Computed values

crystal  case  method  shortest nonbonded distance from adsorbate Ta to surface Cl [Å]  largest change in Ta-Cl bond length on adsorption [Å]
TaCl5 adsorbed on Si(111), with one Cl on each top Si atom  coverage 0.87 per nm², intact  r2SCAN+rVV10  4.25  -0.004